First-principles data

crystal; space group; system; method; result
AlBGaN3; P3m1; P = 3 GPa; LAK; electron effective mass m* 0.42 m₀
IrPt; R-3m; biaxially strained by +3% in the (10-10) plane; r2SCAN+rVV10; mean atomic volume 15 Å3/atom